Computed values

r2SCAN meta-GGA gives MgPd4Cu3 (space group P4/mmm) (remark: metallic, and in good metals electrons carry most of the heat) a B/G ratio of 2.83, a longitudinal acoustic velocity of 4.82 km/s, a shear sound velocity of 2.36 km/s, a mean acoustic wave velocity of 2.65 km/s, a θD of 330 K and a κL,min of 0.93 W/(m·K).
r2SCAN meta-GGA predicts that VMnIrGa (space group I-4m2) (remark: metallic, and in good metals electrons carry most of the heat) has a B/G ratio of 2.33, a longitudinal acoustic velocity of 4.92 km/s, a shear sound velocity of 2.57 km/s, a mean acoustic wave velocity of 2.88 km/s, a θD of 358 K and a κL,min of 0.98 W/(m·K).
r2SCAN meta-GGA gives Gd3NiAlS7 (gadolinium nickel aluminum sulfide) (space group P6_3, no. 173) a B/G ratio of 1.80, a longitudinal acoustic velocity of 4.69 km/s, a shear sound velocity of 2.65 km/s, a mean acoustic wave velocity of 2.95 km/s, a θD of 319 K and a κL,min of 0.74 W/(m·K).
r2SCAN+rVV10 predicts that Bi2MnS4 (bismuth manganese sulfide) (space group Fd-3m, no. 227) has a B/G ratio of 3.21, a longitudinal acoustic velocity of 4.01 km/s, a shear sound velocity of 1.88 km/s, a mean acoustic wave velocity of 2.12 km/s, a θD of 215 K and a κL,min of 0.50 W/(m·K).